rev-vdW-DF2//r²SCAN+rVV10 gives the ligand transfer O* + SO2Cl2 → O-SO2Cl* + Cl*, which hands Cl to a top Zn atom (originally bonded to 3 O) on bare wurtzite ZnO(10-10) (1.34 nm² cell) (remark: not checked against measurements) a binding energy of the reactant on the surface before reaction (negative if bound) of -0.58 eV and a reaction energy relative to the separated reactants of -2.63 eV.